polar orthorhombic HfO2 in Pca21, oxygen divacancy, charge +1, spin 1/2, on the O site with 3 Hf at a mean 2.10 Å and the O site with 4 Hf at a mean 2.18 Å, about C1 symmetry, nucleus: Hf with 5 O at 2.01 to 2.20 Å, 3.92 Å from the atom with the most spin by PBEsol on HSE06 geometries (remark: hardly checked against measurements for such a metal; the electron may be partly the host's own; the orbital term is left out, and may be large; the isotropic part lacks core polarization) -> isotropic hyperfine coupling constant of ¹⁷⁷Hf -12.3 MHz, b(¹⁷⁷Hf) in A∥ = a + 2b 6.72 MHz